Calculated properties

surface reaction AlCl₂_ads → AlCl_ads + Cl_ads on single-crystal Mo(321)
functional: harmonic transition-state theory on optB88-vdW//rev-vdW-DF2
remark: the same calculation in rev-vdW-DF2 missed its lab check on barriers
log10 of the forward rate constant in s⁻¹ (200 °C): 11.2
log10 of the forward rate constant in s⁻¹ (300 °C): 11.5
log10 of the forward rate constant in s⁻¹ (400 °C): 11.6
log10 of the backward rate constant in s⁻¹ (300 °C, per site at unit coverages): 4.5

surface reaction CH₃_ads → CH₂_ads + H_ads on single-crystal Rh(211)
functional: harmonic transition-state theory on RPBE//rev-vdW-DF2
log10 of the forward rate constant in s⁻¹ (200 °C): 9.4
log10 of the forward rate constant in s⁻¹ (300 °C): 10.0
log10 of the forward rate constant in s⁻¹ (400 °C): 10.5
log10 of the backward rate constant in s⁻¹ (300 °C, per site at unit coverages): 8.9

reaction Ru(cymene)(chd)* → Ru(cyclo[C(C(CH3)2)CHCHC(CH3)CHCH])(chd)* + H* on Ru(0001) precovered with 0.6 cymene per nm², 1.59 nm² cell, chd: 1,3-cyclohexadiene, cymene: p-cymene
functional: harmonic transition-state theory on rev-vdW-DF2
remark: this method missed its lab check on clean surfaces' barriers; may be too fast, as any rise to the separated fragments isn't counted
log10 of the forward rate constant in s⁻¹ (200 °C): 11.3
log10 of the forward rate constant in s⁻¹ (300 °C): 11.6
log10 of the forward rate constant in s⁻¹ (400 °C): 11.8